First-principles data

reaction Pt(CH3)2(CO)2* → Pt(CH3)(CO)2* + CH3* on Si-terminated PtSi(011) (axes b < a < c) precovered with 3.8 N(CH3)2 per nm², cell cross-section 1.58 nm^2; rev-vdW-DF2; length of the breaking Pt-C bond in the transition state: 2.37 Å; absolute value of the transition-state imaginary frequency, frozen slab: 149 1/cm; net adsorbate charge at the transition state from Bader analysis: -1.27 e; ΔZPE‡ (forward): -0.06 eV